Computed values

crystal & system & method & force on the SiBr group directed back towards the surface at 77.08 fs [eV/Å] & force on the SiBr group directed back towards the surface at 90.42 fs [eV/Å] & force on the SiBr group directed back towards the surface at 103.6 fs [eV/Å] \\
\hline
initially clean asymmetric-dimer Si(100)-p(2×2) with Br added to a coverage of 3.4 × 10¹⁴ atoms/cm² & recoil ejection of SiBr from the surface, T = 0 K, supercell area 1.18 nm², one trajectory following a 17.28 eV outward normal recoil of the whole SiBr species, with its Si atom 2.08 Å deeper than the topmost atom and 3 Si–Si bonds to the surface & r2SCAN molecular dynamics & 0.91 & 0.38 & 0.15 \\